First-principles data

We ran DFT (PBEsol) on a (11-20)-oriented BiPd surface (space group P6₃/mmc) (t_film = 4.3 Å) and found that its density of states within about 0.2 eV of the Fermi level is 0.562 states/eV per atom.

When LaYAl6 (space group P-6m2) is calculated with DFT (PBEsol), the lattice constant a is 6.429 Å, the lattice constant c is 4.566 Å, the density is 3.960 g/cm³, the mean distance to the nearest neighbour is 2.847 Å and the shortest distance between two atoms is 2.732 Å.